compound	case	theory	remark	log10 of the uptake rate on Mo(110) over that on bare Al2O3 (250 °C)	log10 of the uptake rate on Mo(110) over that on bare Al2O3 (400 °C)	log10 of the uptake rate on Mo(110) over that on bare Al2O3 (550 °C)
bare Mo(110) versus bare amorphous Al2O3	initial uptake of MoCl5 after the inhibitor aniline (100 Pa; a layer with a one-molecule gap in each cell wherever it stays), precursor at 10 Pa	transition-state theory on optB88-vdW//r²SCAN+rVV10 (no better than guessing on published processes)	r2SCAN+rVV10 missed its lab check on sticking probabilities; first steps on ideal surfaces, not a film's selectivity; one patch of a glass that a learned potential made; this approach missed its lab check on selectivity; uptake on Mo(110) may be too high; uptake on bare Al2O3 may be too high	0.0	0.0	0.3